Simulation summary

| compound | symmetry | case | functional | remark | result |
|---|---|---|---|---|---|
| TiWSi₄ | Amm2 | (010) surface, 10.0 Å thick | GGA-PBEsol | - | surface energy 1.99 J/m2 |
| ordered Sn₀.₅Ge₀.₅O₂ | Cmmm | substitutional In impurity at the Ge site, substituted fraction x = 1/4 | LDA | doubtful: it includes the strain energy of another functional's geometry | substitution energy 1.90 eV |
| Rh₆B₂Sn₅ | P6̄2m | substitutional O impurity at the B site (site 1 of 2), substituted fraction x = 1/4 | LDA | doubtful: it includes the strain energy of another functional's geometry | substitution energy 1.42 eV |
| SnS₂ (stannic sulfide) | I4₁/amd | substitutional In impurity at the Sn site, substituted fraction x = 1/8 | PW91 | doubtful: it includes the strain energy of another functional's geometry | substitution energy 0.62 eV |